{"formula": "Cs2PdTe2", "sg": "Immm", "case": "(100) surface, 4.1 Å film", "xc": "HISS", "ionisation energy [eV]": 4.1}